Simulation summary

Formula; Space group; Method; Result; experiment
C18H18Cl2N2O2; P-1; r2SCAN+rVV10 shifted to the HSE06 gap; "index of refraction at 589 nm along a principal axis tilted 19° from a 1.68; refractive index at 589 nm for light polarized at 21° to b 1.87; index of refraction at 589 nm for light polarized 32° from the c-axis 2.00"; -
C₁₄H₁₄N₄O₆; P-1, no. 2; r2SCAN+rVV10 shifted to the HSE06 gap; "index of refraction at 589 nm along a principal axis tilted 27° from a 1.53; refractive index at 589 nm for light polarized at 50° to b 1.90; index of refraction at 589 nm for light polarized 41° from the c-axis 1.96"; -
Ag₂PbFeF₈ (silver lead iron fluoride); P2/m, no. 10; r2SCAN+U shifted to the HSE06 gap; "n (E ∥ b, λ = 589 nm) 1.23; index of refraction at 589 nm along a principal axis tilted 12° from a 1.70; index of refraction at 589 nm for light polarized 18° from the c-axis 1.84"; -
LiAgIrF₆ (lithium silver iridium fluoride); C2/c, no. 15; r2SCAN shifted to the HSE06 gap; "index of refraction at 589 nm for light polarized 26° from the c-axis 1.61; index of refraction at 589 nm along a principal axis tilted 26° from a 1.72; n (E ∥ b, λ = 589 nm) 1.76"; -
VOF₂; Cc, no. 9; r2SCAN+U shifted to the HSE06 gap; "index of refraction at 589 nm for light polarized 4° from the c-axis 1.63; n (E ∥ b, λ = 589 nm) 1.64; refractive index nearly perpendicular to (100) at a wavelength of 589 nm 2.13"; -
MgGeSe3; P21/m; r2SCAN+rVV10 shifted to the HSE06 gap; "n (E ∥ b, λ = 589 nm) 2.59; index of refraction at 589 nm for light polarized 44° from the c-axis 2.83; index of refraction at 589 nm along a principal axis tilted 35° from a 3.13"; -
Sb₂Se₃; R-3c, no. 167; r2SCAN+rVV10 shifted to the HSE06 gap; "refractive index at 589 nm (E ⊥ c) 5.14; c-axis refractive index at 589 nm 5.39"; "Sb2Se3 (Pnma): refractive index 4.939 (at 800 nm, crystalline state, ellipsometry); Sb2Se3 (amorphous): refractive index 3.66 (at 800 nm, ellipsometry)"
Na₃FePd₂O₆ (sodium iron palladium oxide); P-1, no. 2; r2SCAN+U shifted to the HSE06 gap; "589 nm index of refraction with vibration direction nearly normal to (001) 2.25; refractive index at 589 nm for light polarized at 13° to b 2.67; index of refraction at 589 nm along a principal axis tilted 38° from a 2.80"; -
LiN₃·H₂O; P6₃/mcm, no. 193; r2SCAN shifted to the HSE06 gap; "refractive index at 589 nm (E ⊥ c) 1.93; c-axis refractive index at 589 nm 1.44"; -
Cs2Li2B2P4O15; P-1; r2SCAN shifted to the HSE06 gap; "refractive index at 589 nm for light polarized at 21° to b 1.56; index of refraction at 589 nm for light polarized 51° from the c-axis 1.56; index of refraction at 589 nm along a principal axis tilted 48° from a 1.57"; -
CsNaOs₂O₈ (cesium sodium osmium oxide); P-3m1, no. 164; r2SCAN shifted to the HSE06 gap; "refractive index at 589 nm (E ⊥ c) 1.69; c-axis refractive index at 589 nm 1.70"; -
CsWAsO₆; Ima2, no. 46; r2SCAN shifted to the HSE06 gap; "refractive index along the a axis at 589 nm 2.12; n (E ∥ b, λ = 589 nm) 2.20; c-axis refractive index at 589 nm 2.15"; -
Sn3(BF4)F5; P21/c; r2SCAN+rVV10 shifted to the HSE06 gap; "n (E ∥ b, λ = 589 nm) 1.74; index of refraction at 589 nm along a principal axis tilted 10° from a 1.75; index of refraction at 589 nm for light polarized 18° from the c-axis 1.76"; -
Mo₂Sb₂O₁₁; R-3m, no. 166; r2SCAN+rVV10 shifted to the HSE06 gap; "refractive index at 589 nm (E ⊥ c) 1.98; c-axis refractive index at 589 nm 2.02"; -
C₆H₃B₃F₉K₃; P-1, no. 2; r2SCAN+rVV10 shifted to the HSE06 gap; "index of refraction at 589 nm for light polarized 43° from the c-axis 1.44; refractive index at 589 nm for light polarized at 40° to b 1.62; index of refraction at 589 nm along a principal axis tilted 42° from a 1.62"; -
Pb₃Mn₅V₂O₁₆ (lead manganese vanadium oxide); P-3m1, no. 164; r2SCAN+U shifted to the HSE06 gap; "refractive index at 589 nm (E ⊥ c) 2.96; c-axis refractive index at 589 nm 3.05"; -